HSE06@PBE predicts that a two-dimensional (2D) nanosheet of BiSbSeTe2 [R3m] (1 layer) (remark: doubtful) has an electron affinity (EA) of 4.22 eV.